Within one-shot HSE06 on r2SCAN+rVV10 orbitals and geometries, a free-standing (101) film of 8 cation layers cut from polar orthorhombic (Pca21) HfO2 (polar axis c, at -1.5% biaxial strain, bare) (remark: not checked against measurements) is found to have an energy of the equally strained parent crystal relative to the unstrained bulk monoclinic (P21/c) phase of 94.5 meV per cation.